First-principles data

[revPBE] cubic Na3SbSe4 (I-43m, #217), biaxially strained by +1.5% in the (001) plane, cell otherwise fixed: energy difference ΔE with respect to the unstrained lattice = 1.508 meV atom⁻¹, avg. in-plane stress (+ = tension) = 0.526 GPa
[r²SCAN] rock salt TaC (Fm-3m, #225), at p = 5 GPa: ρ(300 K) = 18.0 μΩ·cm [experiment: TaC (fcc, Fm-3m) at ambient pressure: resistivity = 30 μΩ cm (pyrolytic deposit)]